r2SCAN predicts that the recoil ejection of SiHCl2 from the surface of Si(110):H (1 H per top Si) + 2.4 HCl/nm² (outward momentum normal to the surface imparted to the entire SiHCl2 moiety, attached via 1 Si–Si bond with its Si lying 1.19 Å beneath the topmost atom, 1.25 nm² simulation cell, 0 K) (remark: on a coarse k-mesh that may miss the band edges) has a theoretical E_g (slab, before recoil) of 2.17 eV.
r2SCAN predicts that the recoil ejection of HfF3 from the surface of surface of amorphous HfO2, initially bare, with 15.1 HF per nm² added (outward momentum normal to the surface imparted to the entire HfF3 moiety, attached via 3 Hf–F bonds with its Hf lying 1.54 Å beneath the topmost atom, 1.19 nm² simulation cell, 0 K) (remark: a learned potential made the glass; on a coarse k-mesh that may miss the band edges) has a theoretical E_g (slab, before recoil) of 4.52 eV.